Calculated properties

At the HSE06 level, SmBiO₂Br₂ (P4mm) shows a maximum local spin moment of 4.907 Bohr magnetons.
At the PBEsol level, the (010) face of K₂Ni₃S₄ (Fddd) (film thickness 5.0 Å) shows a maximum local spin moment of 0.563 Bohr magnetons.
According to HSEsol, arsenic substituting for oxygen (As_{O}) (5-fold site) in Cs₃ReO₄ (Imm2) (As doping level: 6.25%) (remark: doubtful: differences from other cells or methods may come from unequal k-meshes, smearings or other settings) has a maximum local spin moment of 0.378 Bohr magnetons.
At the HISS level, the (100) face of IrF₄ (Fdd2) (film thickness 7.0 Å) shows a maximum local spin moment of 1.690 Bohr magnetons.
According to TM, a 2D sheet of CuSO₄ has a maximum local spin moment of 0.626 Bohr magnetons.
At the BEEF-vdW level, a 2D sheet of CdMn₂Br₆ (P-31m) (2 layers thick) shows a maximum local spin moment of 4.454 Bohr magnetons.
At the r2SCAN level, yttrium substituting for barium (Y_{Ba}) (10-fold site) in Ba₄OBr₆ (P6₃mc) (substitution level 1/16) (remark: doubtful: two programs disagree under PBEsol) shows a maximum local spin moment of 0.135 Bohr magnetons.
At the HISS level, the (10-11) face of Cr₂InCl₆ (P-31m) (film thickness 12.7 Å) shows a maximum local spin moment of 3.583 Bohr magnetons.
At the HSE06 level, the (110) face of K₂NaCrH₆ (Fm-3m) (film thickness 5.7 Å) shows a maximum local spin moment of 3.020 Bohr magnetons.
At the HSE06 level, a neutral Y-on-Pt antisite (next to 8 Pt and 4 Y) in YCrPt6 (P4/mmm) (32-atom cell) shows a maximum local spin moment of 3.446 Bohr magnetons.
According to HISS, BaGdAuSe3 (Cmcm) has a maximum local spin moment of 7.020 Bohr magnetons.
According to r2SCAN, Na₂PbMnBr₆ (R3) has a maximum local spin moment of 4.611 Bohr magnetons.
According to r2SCAN+rVV10, the (11-20) face of BaCoF₆ (R-3m) (film thickness 10.9 Å) has a maximum local spin moment of 3.470 Bohr magnetons.
According to HSE06, calcium substituting for copper (Ca_{Cu}) (site 1 of 5) in Cu₂WO₄ (P-1) (substitution level 1/8) (remark: doubtful: the result may have an error that comes from the set-up or the analysis) has a maximum local spin moment of 0.374 Bohr magnetons.
At the HSE06 level, the (001) surface of CsVSe2 (C2/c) (5.3 Å film) shows a maximum local spin moment of 1.939 Bohr magnetons.
At the r2SCAN level, MgLa₂VO₆ (R-3) shows a maximum local spin moment of 0.832 Bohr magnetons.